Computed values

At the r²SCAN+rVV10 level, the reaction TiCl4 → TiCl3* + Cl* (dissociative adsorption) on bare amorphous InGaZnO4 (1.16 nm² cell) (remark: one patch of a glass that a learned potential made) shows a TS bond length of the new Ti-O bond of 1.85 Å, a TS bond length of the new Cl-Ga bond of 3.06 Å and a TS bond length of the scissile Ti-Cl bond of 3.00 Å.